According to r2SCAN, Ta substituting for Al in AlAs (neutral, 2 unpaired electrons) has a d_Ta–As (4 nearest As) of 2.53 Å and a stretching force constant between tantalum and each of its 4 nearest arsenic atoms of 8.7 eV/Å².